Computed values

At the r2SCAN+D3(BJ) level, ZrTiPSe2 in P2/m shows a formation energy of -1.42 eV atom⁻¹. At the PET-OMAD-S (machine-learned potential) level, BaHSI in P6₃mc shows a formation energy of -1.35 eV atom⁻¹. At the DFT (LDA) level, LiRuBr₆ in R3̄ (remark: not the ground state; doubtful: it includes the strain energy of another functional's geometry) shows a formation energy of -0.78 eV atom⁻¹. According to PET-MAD-S 1.6 (machine-learned potential), La₃Au₃Sb₂AsH₃ in R3 has a formation energy of -0.82 eV atom⁻¹. At the DFT-PBEsol level, Rb4OBrI in I4mm shows a formation energy of -1.44 eV atom⁻¹. At the SCAN+rVV10 level, ordered Sr₀.₅Ca₀.₅S in R3̄m shows a formation energy of -2.51 eV atom⁻¹. According to DFT (LDA), L12 ZrPt3 in Pm-3m has a formation energy of -1.07 eV atom⁻¹. In experiments on ZrPt3 (P63/mmc), the formation enthalpy is -552 kJ/mol (298 K). According to r2SCAN+SOC, AuCuGa in P3m1 (remark: doubtful: it includes the strain energy of another functional's geometry) has a formation energy of -0.05 eV atom⁻¹. According to r2SCAN+rVV10, La2CoGa in R3m has a formation energy of -0.25 eV atom⁻¹. At the DFT (r2SCAN) level, NaAlSe₂ in I4̄2d shows a formation energy of -1.23 eV atom⁻¹. At the DFT-PBEsol level, Ca₂NiCu in Amm2 shows a formation energy of -0.09 eV atom⁻¹. At the hybrid DFT (HSE06) level, Sc₃ZnO in Pm3̄m shows a formation energy of -1.45 eV atom⁻¹.